* (101)-oriented alpha-cristobalite SiO2 with 4.9 Q3 Si-OH surface sites per nm², band of the bend of OH bonded to Si (the highest in wavenumber of 6 such; one mode per cell) at the reacting site before the step Si-O-H* + HfCl4 → Si-O-HfCl3* + HCl (earlier: SiCl4 binds at O-H and loses Cl as HCl, then H2O replaces the grafted group's Cl with OH, releasing HCl (three times)), A_cell = 1.6 nm²: rev-vdW-DF2 (remark: not checked against measurements) IR intensity per cell from the dynamic dipole normal to the surface 8.6 km/mol